First-principles data

O vacancy in amorphous In–Ga–O with a cation ratio In:Ga of 1:1, simulation cell of 180 atoms, sample ID 7, Fermi level at the conduction band bottom, energies vs. ½O₂ by HSE06 (remark: a learned potential made the glass; not checked against measurements; corrected for the glass's own relaxation) → formation energy at the most stable site in charge state +2 1.98 eV
reaction 3 MoO2I2(g) + 4 CO(g) → Mo(s) + 2 MoOI3(g) + 4 CO2(g) by rev-vdW-DF2 (remark: this method missed its lab check, putting depositions too far uphill) → ΔEel for the reaction -2.83 eV, ΔG at 200 °C with each gas at 1 bar -1.63 eV, ΔG at 300 °C with each gas at 1 bar -1.44 eV, ΔG at 400 °C with each gas at 1 bar -1.26 eV
oxygen vacancy near the a-Al₂O₃/a-InGa₃Zn₂O₈ interface, 0.4 Å into the a-Al₂O₃ from interface 2 by TASK (remark: one site in one model; one charge is only metastable; a nearby site is lower; a lower state of another sort isn't counted; includes a wider rearrangement of the stack; a lower structure may be missing; the same calculation in HSE06 missed its lab check) → thermodynamic charge-state transition energy (+2/0) measured from the valence band top of amorphous InGa₃Zn₂O₈ 2.90 eV
isolated neutral Au–Pb diatomic system, lowest-energy state found, zero impact parameter, as a function of c.m. collision energy by scalar-relativistic MP2 (remark: not checked against measurements) → distance of closest approach r0 at E = 300 eV 1.067 Å
the transition state of the gas-phase abstraction Rh(acac)(cod) + H → Rh(cyclo[CH2CH2CHCHCH2CHCHCH])(acac) + H2, doublet path; acac: acetylacetonate, cod: 1,5-cyclooctadiene by ωB97X-D3(BJ) → imaginary frequency ν‡ (absolute value) 1358 1/cm, overall charge on the first reactant's atoms by Hirshfeld (stockholder) partitioning 0.04 e, spin density summed over the first reactant's atoms 0.51
yttrium-doped ZrO₂ in the polar Pca2_1 phase, Y on 6.25% of cation sites with compensating V_O on 1.56% of O sites, zero external stress, one Zr₃₀Y₂O₆₃ SQS supercell, one domain, index 1 for the long axis and 3 for the polar axis, pointing along P relative to fluorite by HSE06 (remark: not checked against measurements) → e33 piezoelectric coefficient -1.20 C m⁻², e31 piezoelectric coefficient -1.58 C m⁻², e32 piezoelectric coefficient -1.63 C m⁻², e15 piezoelectric coefficient -0.25 C m⁻², e24 piezoelectric coefficient 0.62 C m⁻²
gaseous TiF2(NMe2)⁻, triplet, anion of: (dimethylamido)difluorotitanium by ωB97X-D3(BJ) (remark: a ground state's spin is unsure) → zero-point energy 2.264 eV
amorphous In-Ga-Zn oxide (In:Ga:Zn = 1:2:1), Ga atom (neighbours O at 1.84, 1.84 and 1.86 Å; H at 1.66 Å; nearest metal In at 3.01 Å; 1.66 Å from the defect) at an O vacancy holding one H (charge +1; as H on metal; the missing O was bonded to 1 In, 1 Ga and 1 Zn; nearest metals Ga at 1.8 Å, In at 2.1 Å, Zn at 2.5 Å, Ga at 2.8 Å and Zn at 3.4 Å) by LAK ΔSCF on r2SCAN geometries (remark: not checked against measurements; a learned potential made the glass; without the cell's charged background, about 0.2 eV higher per unit of positive charge) → Ga 2p chemical shift in binding energy, referenced to the average of all Ga sites in the defect-free film 0.04 eV
non-crystalline In-Zn oxide of metal composition In:Zn = 1:3, O atom (bonded to 2 In and 2 Zn at 1.96 to 2.31 Å), defect-free quenched configuration #1 by LAK on r2SCAN geometries (remark: such values missed their lab check; a learned potential made the glass) → ¹⁷O quadrupolar coupling constant C_Q -1.43 MHz
gas-phase dissociative electron attachment e⁻ + InMe2(NEtMe) → InMe(NEtMe) + CH3⁻ by ωB97M-V//ωB97X-D3(BJ) (remark: not checked against measurements) → thermochemical threshold at 0 K 2.70 eV
a-InGaZnO₄ cooled at a rate of 270 × 10¹² K/s, O atom (bonded to 2 In and 1 Ga at 1.83 to 2.24 Å), defect-free quenched configuration #2 by r2SCAN with semicore states (remark: such values missed their lab check; a learned potential made the glass) → ¹⁷O quadrupolar coupling constant C_Q 4.95 MHz
the gas-phase ion-pair formation e⁻ + FeO → Fe⁺ + O⁻ + e⁻ by r2SCAN-D4//ωB97X-D3(BJ) (remark: not checked against measurements; the double hybrid and the other functionals disagree; a ground state's spin is unsure) → thermochemical threshold at 0 K 11.19 eV
tetragonal (P42/nmc) ZrO₂ doped with Ta on 12.5% of the cation sites and charge-compensating vacancies on 3.12% of the cation sites, no applied stress, one SQS realization with cell contents Zr₂₇Ta₄O₆₄ by r2SCAN+rVV10 → Q_Bader(Ta), mean 3.03 e, Q_Bader(Zr), mean 2.70 e, Q_Bader(O), mean -1.33 e
reaction Ru(cymene)(chd)* → Ru(cyclo[C(C(CH3)2)CHCHC(CH3)CHCH])(chd)* + H* on Ru(0001) precovered with 0.6 cymene per nm², 1.59 nm² cell, chd: 1,3-cyclohexadiene, cymene: p-cymene by optB88-vdW//rev-vdW-DF2 (remark: the same calculation in rev-vdW-DF2 missed its lab check on clean surfaces' barriers) → barrier height from the adsorbed reactant to the transition state 0.34 eV, change in apparent activation energy relative to the clean surface, both measured from the gas phase 0.25 eV
the gas-phase reaction SiCl3(OSiH3) → SiCl3 + OSiH3 by ωB97M(2)//PBE0-D3(BJ) (remark: not checked against measurements) → BDE at 298 K 566.3 kJ/mol
Ge (Fd-3m) substitutionally doped with 1.4×10²¹ cm⁻³ Ga (3.12 at.%), periodically repeated neutral dopants, lattice constants fixed at the undoped r2SCAN values, no SOC, L-point conduction band edge by HSE06 on r2SCAN geometries (remark: not checked against measurements) → impurity potential seen by holes 0.40 eV from EV at a crystal momentum transfer of 0.78 Å⁻¹ (rms matrix element × V_cell) 73 eV Å³